Computed values

We ran ωB97M-V/SMD//B3LYP-D4 on the first transition state in the aqueous oxidation of the Si-C bond of Si(OSiH3)(OH)2-CH3 (a cluster model of a low-k organosilicate) by HO2⁻ (3 further explicit waters, etchant at 1 mol/L, multistep oxidation; at this point: Si-O forms) and found that its Si–C(leaving group) Wiberg bond index is 0.79, its IAO-derived charge of the silicon center is 1.79 e, its net atomic charge of the leaving C from IAO population analysis is -0.92 e and its Wiberg bond index of the forming Si–O bond is 0.19.
We ran ωB97M-V/SMD//B3LYP-D4 on the first transition state in the aqueous cleavage of the Si-C bond of SiF3-C≡CH (a cluster model of a low-k film, as made or after a plasma) by acid hydrolysis with H3O⁺ (3 further explicit waters, etchant at 1 mol/L, associative path; at this point: Si-O forms and 2 H transfers) and found that its Si–C(leaving group) Wiberg bond index is 0.75, its IAO-derived charge of the silicon center is 1.94 e, its net atomic charge of the leaving C from IAO population analysis is -0.51 e and its Wiberg bond index of the forming Si–O bond is 0.41.
When the first transition state in the aqueous cleavage of the Si-C bond of Si(OH)3-C6H5 (a cluster model of a low-k film, as made or after a plasma) by acid hydrolysis with H3O⁺ (3 further explicit waters, etchant at 1 mol/L, direct path with no adduct; at this point: H transfer) is calculated with ωB97M-V/SMD//B3LYP-D4, the Si–C(leaving group) Wiberg bond index is 0.56, the IAO-derived charge of the silicon center is 1.89 e and the net atomic charge of the leaving C from IAO population analysis is -0.56 e.
We ran ωB97M-V/SMD//B3LYP-D4 on the first transition state in the aqueous oxidation of the Si-C bond of Si(OSiH3)(OH)2-CH3 (a cluster model of a low-k organosilicate) by H2O2 (3 further explicit waters, etchant at 1 mol/L, multistep oxidation; at this point: Si-O forms and 2 H transfers) and found that its Si–C(leaving group) Wiberg bond index is 0.75, its IAO-derived charge of the silicon center is 1.77 e, its net atomic charge of the leaving C from IAO population analysis is -0.92 e and its Wiberg bond index of the forming Si–O bond is 0.41.